{"compound": "wurtzite GaN", "space_group": "P63mc", "system": "Mo on Ga's site, charge +3, no free-carrier scattering, 1e20 defects/cm³", "method": "HSE06 (partly with r2SCAN force constants) + T-matrix and Boltzmann transport", "remark": "the same calculation in r2SCAN missed its lab check on dopants that give free carriers; the defect's scattering is probably a little low; from a small supercell, whose images affect the defect strongly", "average rate of phonon scattering by defects at 1 THz from bond-stiffness changes alone [ns⁻¹]": 0.064, "average rate of phonon scattering by defects at 1.5 THz from bond-stiffness changes alone [ns⁻¹]": 0.34, "average rate of phonon scattering by defects at 2 THz from bond-stiffness changes alone [ns⁻¹]": 1.1, "average rate of phonon scattering by defects at 3 THz from bond-stiffness changes alone [ns⁻¹]": 6.9, "average rate of phonon scattering by defects at 4 THz from bond-stiffness changes alone [ns⁻¹]": 35, "average rate of phonon scattering by defects at 6 THz from bond-stiffness changes alone [ns⁻¹]": 93}
{"compound": "bixbyite indium oxide", "space_group": "Ia3̄, no. 206", "system": "Fe_In, S6-symmetric In site, neutral, 5 unpaired electrons, 1e20 defects/cm³", "method": "PBEsol (partly with r2SCAN force constants) + T-matrix and Boltzmann transport", "remark": "the same calculation in r2SCAN missed its lab check; leaves out scattering by the defect's spin or reorientation", "average rate of phonon scattering by defects at 0.5 THz from bond-stiffness changes alone [ns⁻¹]": 0.0030, "average rate of phonon scattering by defects at 1 THz from bond-stiffness changes alone [ns⁻¹]": 0.049, "average rate of phonon scattering by defects at 1.5 THz from bond-stiffness changes alone [ns⁻¹]": 0.26, "average rate of phonon scattering by defects at 2 THz from bond-stiffness changes alone [ns⁻¹]": 1.1, "average rate of phonon scattering by defects at 3 THz from bond-stiffness changes alone [ns⁻¹]": 29, "average rate of phonon scattering by defects at 4 THz from bond-stiffness changes alone [ns⁻¹]": 37}
{"compound": "aluminum nitride", "system": "Mn_Al, charge +2, 2 unpaired electrons, no free-carrier scattering, 1e20 defects/cm³", "method": "r2SCAN + T-matrix and Boltzmann transport", "remark": "this method missed its lab check on dopants that give free carriers; the defect's scattering is probably a little low; leaves out scattering by the defect's spin or reorientation", "average rate of phonon scattering by defects at 2 THz from bond-stiffness changes alone [ns⁻¹]": 0.13, "average rate of phonon scattering by defects at 3 THz from bond-stiffness changes alone [ns⁻¹]": 0.63, "average rate of phonon scattering by defects at 4 THz from bond-stiffness changes alone [ns⁻¹]": 2.0, "average rate of phonon scattering by defects at 6 THz from bond-stiffness changes alone [ns⁻¹]": 11, "average rate of phonon scattering by defects at 8 THz from bond-stiffness changes alone [ns⁻¹]": 57, "average rate of phonon scattering by defects at 12 THz from bond-stiffness changes alone [ns⁻¹]": 85}
{"compound": "gallium phosphide", "system": "Hᵢ, charge -1, no free-carrier scattering, 1e20 defects/cm³", "method": "r2SCAN + T-matrix and Boltzmann transport", "remark": "this method missed its lab check on dopants that give free carriers; the defect's scattering is probably a little low", "average rate of phonon scattering by defects at 0.5 THz from bond-stiffness changes alone [ns⁻¹]": 0.016, "average rate of phonon scattering by defects at 1 THz from bond-stiffness changes alone [ns⁻¹]": 0.37, "average rate of phonon scattering by defects at 1.5 THz from bond-stiffness changes alone [ns⁻¹]": 6.9, "average rate of phonon scattering by defects at 2 THz from bond-stiffness changes alone [ns⁻¹]": 160, "average rate of phonon scattering by defects at 3 THz from bond-stiffness changes alone [ns⁻¹]": 56}